Calculated properties

r2SCAN+rVV10 on r2SCAN geometries run on (111) surface of aluminum, initially bare, with 10.9 bromine atoms added per square nanometer, recoil ejection of AlBr2 from the surface, AlBr2 launched as a whole along the outward normal, its Al having 2 bonds to surface Br and lying 2.06 Å below the outermost atom, 0.83 nm² surface cell, T = 0 K (remark: the same calculation in r2SCAN missed its lab check on differences between elements' cohesive energies) finished: rigid separation energy of neutral AlBr2 from the surface (no atoms relaxed) = 3.57 eV